Calculated properties

Crystal; System; Theory; Remark; Initial-state chemical shift of the O 1s binding energy from its mean in the defect-free film [eV]; O 1s binding energy shift in the initial-state approximation, relative to the same atom without the defect [eV]
amorphous oxide with a metal composition of In:Ga:Zn = 4:2:3; "O atom (bonded to 2 In and 1 Ga; 3.15 Å from the defect) at interstitial H (charge -1; as a hydroxyl; nearest metals Zn at 2.4 Å, In at 2.7 Å, In at 2.8 Å, In at 2.8 Å and Ga at 3.4 Å)"; r2SCAN; "not checked against measurements; a learned potential made the glass; it may ionize in a larger cell; metals trap two of the electrons, and in HSE06 such forms are almost never as stable as charge +1; includes a lasting rearrangement of the glass; without the cell's charged background, about 0.2 eV higher per unit of positive charge; with the core hole its sign may differ"; 0.14; 0.09
amorphous In-Zn-O with In:Zn = 1:1; "O atom (bonded to 2 In and 2 Zn; 3.97 Å from the defect) at an O vacancy holding one H (charge +1; as H on metal; the missing O was bonded to 3 In and 1 Zn; nearest metals Zn at 1.8 Å, In at 2.2 Å, In at 2.3 Å, In at 2.8 Å and In at 2.9 Å)"; r2SCAN; "not checked against measurements; a learned potential made the glass; without the cell's charged background, about 0.2 eV higher per unit of positive charge; with the core hole its sign may differ"; -0.17; 0.11
amorphous In-Ga oxide (In:Ga = 3:1); "O atom (bonded to 3 In and 1 Ga; 2.79 Å from the defect) at an O vacancy holding one H (charge +1; as H on metal; the missing O was bonded to 3 In and 1 Ga; nearest metals In at 2.0 Å, In at 2.4 Å, Ga at 2.5 Å, In at 2.6 Å and In at 2.8 Å)"; r2SCAN; "not checked against measurements; a learned potential made the glass; includes a lasting rearrangement of the glass; without the cell's charged background, about 0.2 eV higher per unit of positive charge; with the core hole its sign may differ"; 0.64; 0.18
amorphous In-Ga-Zn oxide (In:Ga:Zn = 3:1:1); "O atom (bonded to 3 In; to 4 In without the defect; 3.25 Å from the defect) at an O vacancy holding two H (charge +2; as one H on metal and a hydroxyl; the missing O was bonded to 4 In; nearest metals In at 2.1 Å, In at 2.5 Å, In at 2.6 Å, In at 3.1 Å and In at 3.7 Å)"; r2SCAN; "not checked against measurements; a learned potential made the glass; without the cell's charged background, about 0.2 eV higher per unit of positive charge; with the core hole its sign may differ"; -0.49; -0.38
amorphous Ga-Zn-O with Ga:Zn = 5:1; "O atom (bonded to 3 Ga; 3.44 Å from the defect) at interstitial H (charge -1; as a hydroxyl; nearest metals Zn at 2.5 Å, Ga at 2.5 Å, Ga at 2.6 Å, Ga at 2.6 Å and Ga at 2.8 Å)"; r2SCAN; "not checked against measurements; a learned potential made the glass; metals trap two of the electrons; without the cell's charged background, about 0.2 eV higher per unit of positive charge; with the core hole its sign may differ"; -0.30; -0.26
amorphous In-Ga-Zn oxide (In:Ga:Zn = 1:2:1); "O atom (bonded to 2 In and 1 Ga; 3.02 Å from the defect) at an O vacancy holding one H (charge -1; as H on metal; the missing O was bonded to 2 In, 1 Ga and 1 Zn; nearest metals Zn at 1.9 Å, In at 2.3 Å, In at 2.3 Å, Ga at 2.5 Å and In at 3.4 Å)"; r2SCAN; "not checked against measurements; a learned potential made the glass; it may ionize in a larger cell; metals trap two of the electrons, and in HSE06 such forms are almost never as stable as charge +1; without the cell's charged background, about 0.2 eV higher per unit of positive charge; with the core hole its sign may differ"; -0.52; -0.26
amorphous In-Zn oxide (In:Zn = 1:2); "O atom (bonded to 4 In; 2.78 Å from the defect) at an O vacancy (charge 0; the missing O was bonded to 2 In and 2 Zn; nearest metals In at 1.5 Å, Zn at 1.9 Å, Zn at 2.4 Å, In at 2.5 Å and Zn at 2.9 Å)"; r2SCAN; "not checked against measurements; a learned potential made the glass; includes a lasting rearrangement of the glass; with the core hole its sign may differ"; 0.10; 0.20
amorphous oxide with a metal composition of In:Ga:Zn = 2:3:1; "O atom (bonded to 1 In, 1 Ga and 1 Zn; to 1 In, 1 Ga and 2 Zn without the defect; 2.23 Å from the defect) at an O vacancy (charge +2; the missing O was bonded to 2 Ga and 1 Zn; nearest metals Ga at 1.7 Å, Ga at 2.3 Å, Zn at 2.5 Å, Ga at 3.4 Å and Zn at 3.7 Å)"; r2SCAN; "not checked against measurements; a learned potential made the glass; includes a lasting rearrangement of the glass; without the cell's charged background, about 0.2 eV higher per unit of positive charge; with the core hole its sign may differ"; 0.34; -0.17
amorphous In-Ga-Zn oxide (In:Ga:Zn = 5:1:3); "O atom (bonded to 3 In; to 4 In without the defect; 3.01 Å from the defect) at an O vacancy (charge +2; the missing O was bonded to 2 In and 2 Zn; nearest metals Zn at 2.4 Å, In at 2.6 Å, Zn at 2.6 Å, In at 2.7 Å and In at 3.3 Å)"; r2SCAN; "not checked against measurements; a learned potential made the glass; includes a lasting rearrangement of the glass; without the cell's charged background, about 0.2 eV higher per unit of positive charge; with the core hole its sign may differ"; -0.04; -0.34
amorphous In-Zn-O with In:Zn = 1:3; "O atom (bonded to 1 In and 3 Zn; 2.69 Å from the defect) at interstitial H (charge +1; as a hydroxyl; nearest metals Zn at 2.3 Å, Zn at 2.5 Å, Zn at 2.5 Å, Zn at 2.5 Å and In at 2.6 Å)"; r2SCAN; "not checked against measurements; a learned potential made the glass; without the cell's charged background, about 0.2 eV higher per unit of positive charge; with the core hole its sign may differ"; 0.32; 0.10
amorphous Ga-Zn-O with Ga:Zn = 2:1; "O atom (bonded to 3 Ga; 2.78 Å from the defect) at an O vacancy with one H 2.8 Å away (charge -1; as H on metal; the missing O was bonded to 2 Ga and 1 Zn; the metals nearest to the vacant site are Ga at 1.5 Å, Ga at 1.5 Å, Zn at 2.6 Å, Ga at 3.5 Å and Zn at 3.5 Å)"; r2SCAN; "not checked against measurements; a learned potential made the glass; metals trap two of the electrons; without the cell's charged background, about 0.2 eV higher per unit of positive charge; with the core hole its sign may differ"; 0.36; -0.28
amorphous oxide with a metal composition of In:Ga:Zn = 1:3:6; "O atom (bonded to 2 Ga and 1 Zn; 2.88 Å from the defect) at an O vacancy holding one H (charge -1; as H on metal; the missing O was bonded to 1 In, 1 Ga and 2 Zn; nearest metals Zn at 1.6 Å, Zn at 1.8 Å, Ga at 2.2 Å, In at 2.3 Å and Zn at 2.6 Å)"; r2SCAN; "not checked against measurements; a learned potential made the glass; it may ionize in a larger cell; metals trap two of the electrons, and in HSE06 such forms are almost never as stable as charge +1; without the cell's charged background, about 0.2 eV higher per unit of positive charge; with the core hole its sign may differ"; 0.14; 0.12
amorphous In-Zn-O with In:Zn = 1:5; "O atom (bonded to 1 In and 2 Zn; 2.16 Å from the defect) at an O vacancy (charge +2; the missing O was bonded to 1 In and 3 Zn; nearest metals Zn at 2.0 Å, Zn at 2.2 Å, Zn at 2.5 Å, In at 2.6 Å and In at 3.3 Å)"; r2SCAN; "not checked against measurements; a learned potential made the glass; without the cell's charged background, about 0.2 eV higher per unit of positive charge; with the core hole its sign may differ"; 0.07; 0.32
amorphous In-Ga-Zn oxide (In:Ga:Zn = 2:1:3); "O atom (bonded to 1 In and 2 Ga; 3.01 Å from the defect) at interstitial H (charge +1; as a hydroxyl; nearest metals Zn at 2.6 Å, Ga at 2.8 Å, In at 2.8 Å, In at 2.8 Å and Ga at 2.9 Å)"; r2SCAN; "not checked against measurements; a learned potential made the glass; includes a lasting rearrangement of the glass; without the cell's charged background, about 0.2 eV higher per unit of positive charge; with the core hole its sign may differ"; -0.12; -0.22
amorphous form of In2O3; "O atom (bonded to 4 In; 3.17 Å from the defect) at interstitial H (charge -1; as H on metal; nearest metals In at 1.9 Å, In at 2.7 Å, In at 2.9 Å, In at 3.1 Å and In at 3.2 Å)"; r2SCAN; "not checked against measurements; a learned potential made the glass; usually not the lowest form at this charge; without the cell's charged background, about 0.2 eV higher per unit of positive charge; with the core hole its sign may differ"; -0.08; 0.04
amorphous oxide with a metal composition of In:Ga:Zn = 2:1:2; "O atom (bonded to 1 In and 2 Zn; 3.43 Å from the defect) at an O vacancy holding one H (charge +1; as H on metal; the missing O was bonded to 2 In and 1 Ga; nearest metals In at 2.0 Å, Ga at 2.0 Å, In at 2.1 Å, Ga at 3.2 Å and Zn at 3.6 Å)"; r2SCAN; "not checked against measurements; a learned potential made the glass; includes a lasting rearrangement of the glass; without the cell's charged background, about 0.2 eV higher per unit of positive charge; with the core hole its sign may differ"; -0.81; -0.03